First-principles data

PBE0 gives Hf on La's site next to Si on La's site in hexagonal La2O3 in P-3m1 (remark: the host may rearrange around Hf_La–Si_La(0)) a binding energy (positive if they attract) (Hf_La(+1) + Si_La(-1) → Hf_La–Si_La(0)) of 0.74 eV.
r2SCAN meta-GGA predicts that the (110) surface of BaGaSbO5 in C2/c (ending in O over Ba) has a calculated gap at face of 1.65 eV.
r²SCAN+rVV10 with HSE06 band edges gives Sb on the Ge site (Sb_Ge) in CdCu2GeTeSe3 in Cm, no. 8 (under the most favorable growth conditions for the defect) a formation energy with Fermi level at valence band top (charge +1) of 0.66 eV, a formation energy with Fermi level at valence band top (charge 0) of 1.24 eV and a formation energy with Fermi level at valence band top (charge -1) of 2.16 eV.
HSE06 hybrid DFT predicts that a monovacancy (V_C) in cubic diamond (carbon) (remark: another spin is within 0.1 eV) has a net spin moment (charge 0) of 0 μB.
r²SCAN+rVV10 with HSE06 band edges gives a missing S atom (V_S) in SnAg2Te2S in Cmc2_1, no. 36 (remark: further charges may be stable) a unpaired electrons (charge -1) of 1 and a unpaired electrons (charge -2) of 0.00.
HSE06 hybrid DFT gives a Ti–Mg defect pair (Ti_Hf–Mg_Hf) in hafnia (HfO2) in Pca2_1, no. 29 a transition level above valence band (-2/-3) of 4.21 eV and a transition level below conduction band (-2/-3) of 1.88 eV.
r2SCAN meta-GGA predicts that zircon-type ytterbium orthovanadate (1 1 0) (terminated by half a plane of O over half a plane of YbV, half a plane of O and 2 O) has a moment within spheres of topmost atoms (Yb) of 0.91 μB.
r2SCAN meta-GGA predicts that AuTa14S2 (01-12) in R-3, no. 148 (terminated by S over Ta) has a work function of 3.8 eV.